When LiNbIrAl (space group P4̄2m, #111) (-0.8% biaxial strain parallel to (100)) is calculated with PBEsol, the density of states within about 0.4 eV of the Fermi energy is 0.250 states/eV per atom, the strain energy E_s is 1.337 meV/atom and the mean in-plane normal stress in the tension-positive convention is -1.875 GPa.

We ran r2SCAN on AgAl₂Te₄ (space group P4̄2m, #111) and found that its density of states within about 0.2 eV of the Fermi energy is 0.476 states/eV per atom, its arithmetic mean of the Voigt and Reuss shear moduli is 12.32 GPa, its Hill-averaged Young's modulus is 32.75 GPa, its elastic stiffness c11 is 47.19 GPa, its elastic stiffness c12 is 33.80 GPa and its elastic stiffness c13 is 20.70 GPa.

When C6H6N2O5 (space group P21/c) (at 2 GPa) is calculated with DD-r2SCANH, the calculated band gap E_g is 5.97 eV.

We ran PBEsol on V₂W₂Mo₃ (space group C2/m, #12) (-2.25% biaxial strain parallel to (001)) and found that its atomic volume is 14.4 Å3/atom.

When B2 IrAl (under 4 GPa pressure) is calculated with revTPSS, the atomic volume is 13.2 Å3/atom.

When ordered K₀.₅Na₀.₅Zn₀.₅Cd₀.₅Sb₀.₅P₀.₅ (space group P3m1, #156) is calculated with r2SCAN, the mass density is 4.085 g cm⁻³, the mean NN distance is 2.830 Å, the unit-cell parameter a is 4.442 Å, the lattice constant c is 9.341 Å and the mean distance d_avg of the 3 nearest atoms from the P site is 2.570 Å.

When ordered MoS₀.₅SeTe₀.₅ (space group P3m1, #156) is calculated with r2SCAN+rVV10, the calculated min. direct gap is 0.739 eV.

When Fe₇Pt (space group Pmmm, #47) is calculated with r2SCAN, the total magnetic moment per atom is 2.49 μB per atom.

When ordered CuIn₂.₅Ga₀.₅P₂S₂ (space group I4̄2m, #121) is calculated with MACE-MPA-0 (machine-learned potential), the atomic volume is 23.5 Å3/atom.

When Ni₆Al₅Sn (space group Cmmm, #65) is calculated with HSE06, the density of states within about 0.4 eV of the Fermi energy is 0.271 states/eV per atom.

We ran GW (G0W0 from HSE06) on Li₂AuTaSe₂S₂ (space group Fmm2, #42) and found that its calculated min. direct gap is 2.334 eV.

We ran PET-OMat-S (machine-learned potential) on Zr₄Ti₃Mn₅V₄ (space group I4mm, #107) and found that its formation energy is 0.00 eV/atom.

When ordered Mg₀.₈Zn₀.₂Se₀.₂Te₀.₈ (space group Cm, #8) (+1.5% biaxial strain parallel to (001)) is calculated with HSE06, the atomic volume is 31.6 Å3/atom.

When Cu5Al2 (space group I4/mmm) (at 2.5 GPa) is calculated with PBEsol, the density of states within about 0.2 eV of the Fermi energy is 0.260 states/eV per atom.

When FeSc₂Si₂ (space group P4/mbm, #127) is calculated with PET-OMat-S (machine-learned potential), the formation energy is -0.69 eV/atom.

When LaZnGa (space group Ima2) is calculated with r2SCAN, the calculated band gap E_g is 0.00 eV.

We ran PBEsol on Zr₄CrN₅ (space group R3̄m, #166) and found that its formation energy is -1.67 eV/atom.

When Ta2HfGe3C6 (space group P3m1) is calculated with PBEsol, the elastic stiffness c33 is 338.9 GPa, the elastic stiffness c44 is 35.67 GPa, the polycrystalline Poisson's ratio ν (Hill average) is 0.329, the longitudinal wave velocity of the polycrystalline aggregate is 5.597 km s⁻¹, the polycrystalline shear wave velocity is 2.825 km s⁻¹ and the Debye characteristic temperature from elastic data is 398.2 K.

We ran r2SCAN on Mn3O (space group P6322) (remark: not the ground state) and found that its density of states within about 0.2 eV of the Fermi energy is 0.564 states/eV per atom, its degree of spin polarisation around E_F is -51.81 % and its highest spin magnetic moment among all atomic sites is 3.819 Bohr magnetons.

When Y₄SnPTe₂ (space group Imma, #74) (ordered C2/m structure with 46% unlike-atom pairs) is calculated with HSE06 (remark: doubtful: it includes the strain energy of another functional's geometry), the formation energy is -1.51 eV/atom.

When Ga₃AlBN₅ (space group R3m, #160) is calculated with r2SCAN, the harmonic mean of the directional hole effective masses is 0.581 m_0.

We ran TASK on Al2B2N3As (space group R3m) and found that its density of states within about 0.2 eV of the Fermi energy is 0.054 states/eV per atom.

When ordered CdSe₀.₁₂₅S₀.₃₇₅Te₀.₅ (space group Pm, #6) (under 3 GPa pressure) is calculated with HSE06, the longest S bond length in the first coordination shell is 2.587 Å and the relative volume variation is -5.526 %.

We ran optB88-vdW on ordered Zn₀.₇₅Cd₀.₂₅IrRhAl (space group P4̄3m, #215) (fixed Mg₃CdIr₄Rh₄Al₄ cell) (remark: doubtful) and found that its density of states within about 0.4 eV of the Fermi energy is 0.349 states/eV per atom.

We ran LAK on Ba2FePbO6 (space group Fm-3m) (at 12 GPa) (remark: not the ground state) and found that its density of states within about 0.2 eV of the Fermi energy is 0.107 states/eV per atom, its degree of spin polarisation around E_F is 99.46 % and its highest spin magnetic moment among all atomic sites is 3.473 Bohr magnetons.

When As₄Te₅ (space group P2₁/m, #11) is calculated with r2SCAN+D3(BJ), the calculated min. direct gap is 1.027 eV.

We ran rev-vdW-DF2 on ZrS₂O₆ (space group P3̄m1, #164) and found that its absorption edge at α = 10 μm⁻¹ is 4.437 eV, its spectral reflectance at 589 nm is 11.46 %, its n at 589 nm is 2.024, its k (589 nm) is 0.000, its n at 193 nm is 1.721 and its k (193 nm) is 1.183.

We ran r2SCAN on Li3AgLu4Se8 (space group P-3m1) and found that its absorption edge at α = 10 μm⁻¹ is 2.759 eV, its spectral reflectance at 589 nm is 24.84 %, its n at 589 nm is 2.985, its k (589 nm) is 0.076, its n at 193 nm is 2.422 and its k (193 nm) is 1.779.

When Ru₂CuAl₆ (space group C2/m, #12) (ordered Immm structure) is calculated with HSE06, the calculated band gap E_g is 0.00 eV.

When Sr₂Mn₃Sb₂O₂ (space group I4/mmm, #139) (ferromagnetic) is calculated with HSE06, the total magnetic moment per atom is 1.57 μB per atom.

We ran HSE06 on ordered MgSn₀.₅Si₀.₅As₂ (space group I4̄, #82) (under biaxial strain of +2% in the (100) plane, other dimensions fixed) and found that its absorption edge at α = 10 μm⁻¹ is 2.480 eV, its spectral reflectance at 589 nm is 30.14 %, its n at 589 nm is 3.425, its k (589 nm) is 0.169, its n at 193 nm is 1.732 and its k (193 nm) is 2.357.

When InAlSe₃ (space group Cmc2₁, #36) (-1.5% biaxial strain parallel to (010)) is calculated with HSE06+D3, the unit-cell parameter a is 3.859 Å, the b is 20.82 Å, the lattice constant c is 6.329 Å, the mass density is 4.946 g cm⁻³, the mean NN distance is 2.429 Å and the shortest center-to-vertex distance in the Al coordination polyhedron is 2.343 Å.